* BaCuLa2 (P4mm): WC ΔEf 0.04 eV atom⁻¹
* BeNaP (P-6m2): r²SCAN ΔEf -0.57 eV atom⁻¹